Computed values

r2SCAN meta-GGA predicts that the (001) CaMn2P2 surface (space group I4/mmm) (a half layer of Ca termination above P, from the bulk band edges) has a VBM depth below vacuum of 1.9 eV.

r2SCAN meta-GGA gives the (110) Cd3BeS4 surface (space group I-42m) (S termination above 2 Cd, from the bulk band edges) a VBM depth below vacuum of 6.3 eV.

HSE06 hybrid DFT predicts that the (010) Tl2PbCu(NO2)6 surface (space group Fmmm) (a half layer of Tl2O4 termination above N, from the bulk band edges) has a VBM depth below vacuum of 6.5 eV.

HSE06 hybrid DFT predicts that the (40-1) NiCr2Se4 surface (space group C2/m) (Se termination above Cr, Se and Ni, from the bulk band edges) has a VBM depth below vacuum of 6.0 eV.

HSE06 hybrid DFT gives the (110) alpha-ZnSO4 surface (O termination above O, from the bulk band edges) a VBM depth below vacuum of 9.4 eV.

HSE06 hybrid DFT predicts that the (11-20) SbB2O4F surface (space group P3_2) (F (out of OF) termination above B (out of SbB2), O, Sb, a half layer of O and O, from the bulk band edges) has a VBM depth below vacuum of 8.0 eV.

r2SCAN+rVV10 gives the (10-1) surface of C16H15CdClN2O2S (space group P-1) (ending in H over H (out of CH2), S, C, half a plane of C, H, CH (out of CH2), CH and C, from the bulk band edges) a VBM depth below vacuum of 5.6 eV.

HSE06 hybrid DFT gives the (11-20) Rb2PbCr2O8 surface (space group R-3m) (2 O termination above Rb2PbCr2O4, from the bulk band edges) a VBM depth below vacuum of 7.7 eV.

r2SCAN meta-GGA gives the (0001) surface of Co3InSnS2 (space group R-3m) (ending in half a plane of In over S, from the bulk band edges) a VBM depth below vacuum of 4.7 eV.

HSE06 hybrid DFT gives the (001) BaNi2S4 surface (space group P2_1/m) (BaS termination above BaS, from the bulk band edges) a VBM depth below vacuum of 5.1 eV.

HSE06 hybrid DFT gives the (02-21) Te surface (space group R-3) (Te termination above Te, from the bulk band edges) a VBM depth below vacuum of 5.2 eV. Measurements on Te (P3121) find an ionisation energy of 4.9 eV (sum of gap and electron affinity).

HSE06 hybrid DFT gives the (01-12) LaFeN2 surface (space group P3_121) (N termination above N and FeN, from the bulk band edges) a VBM depth below vacuum of 4.8 eV.

r2SCAN+rVV10 predicts that the (100) surface of Ba5P4 (space group Pnma) (ending in 2 Ba over 2 Ba and P, from the bulk band edges) has a VBM depth below vacuum of 2.2 eV.

HSE06 hybrid DFT gives the (110) Mg3ZnO4 surface (space group P4/mmm) (Mg3ZnO4 termination above Mg3ZnO4, from the bulk band edges) a VBM depth below vacuum of 5.5 eV.

r2SCAN+U predicts that the (100) Ba3Ti4O9 surface (space group C2) (BaO termination above O, from the bulk band edges) (remark: The ionisation energy lies outside the usual range, so it may be wrong) has a VBM depth below vacuum of 1.5 eV.

r2SCAN meta-GGA gives the (100) surface of RbNdTa2O7 (space group P4/mmm) (ending in RbNdO2 over Ta2O5, from the bulk band edges) (remark: 4f levels left out) a VBM depth below vacuum of 4.7 eV.

r2SCAN meta-GGA predicts that the (311) surface of half-Heusler ScAuSn (space group F-43m) (ending in half a plane of Au over Sc, from the bulk band edges) has a VBM depth below vacuum of 3.4 eV.

r2SCAN+rVV10 predicts that the (001) C18H10Cl8CuF4N2S2 surface (space group P-1) (H termination above H (out of CH), C (out of CuC2), C (out of CH), N, C, C (out of CCl) and H, from the bulk band edges) has a VBM depth below vacuum of 5.7 eV.

HSE06 hybrid DFT gives the (103) surface of BaMnBiF (space group P4/nmm) (ending in Ba over MnBiF, from the bulk band edges) a VBM depth below vacuum of 3.6 eV.

r2SCAN meta-GGA predicts that the (010) Ag3PS4 surface (space group Pmn2_1) (2 S termination above 2 Ag, from the bulk band edges) has a VBM depth below vacuum of 5.7 eV.

r2SCAN meta-GGA gives the (001) surface of Sr3Cu2Fe2O5Se2 (space group I4/mmm) (ending in half a plane of Cu over Se, from the bulk band edges) a VBM depth below vacuum of 4.9 eV.

r2SCAN meta-GGA gives the (011) NaGe3P3 surface (space group Pmc2_1) (Ge termination above Na, from the bulk band edges) a VBM depth below vacuum of 4.7 eV.

HSE06 hybrid DFT predicts that the (010) BaCaCoN2 surface (space group C2/m) (BaCaCoN2 termination above BaCaCoN2, from the bulk band edges) has a VBM depth below vacuum of 3.6 eV.

r2SCAN meta-GGA gives the (112) surface of CuAu-ordered GaAlAs2 (space group P-4m2) (ending in GaAlAs2 over GaAlAs2, from the bulk band edges) a VBM depth below vacuum of 5.4 eV.